Calculated properties

- Si–N bond cleavage in SiH(OH)2-NHSiH3 (a silicon nitride cluster model) by OH⁻ with N(CH3)4⁺ in aqueous solution, 3 additional explicit water molecules, 1 M preassociated etchant, associative pathway: ωB97M-V/SMD//B3LYP-D4 (remark: this method missed its lab check; ωB97M-V's Si-N barriers are far below those from measured etch rates) gas-phase electronic contribution to the activation free energy at 25 °C 53.9 kJ/mol, implicit solvation contribution to the free energy barrier at 25 °C -5.0 kJ/mol, vibrational zero-point term in the activation Gibbs energy at T = 25 °C 0.5 kJ/mol, thermal enthalpy correction to ΔG‡ (excluding ZPE) at 25 °C -8.5 kJ/mol, entropy term (-TΔS) of the free energy barrier at 25 °C 20.4 kJ/mol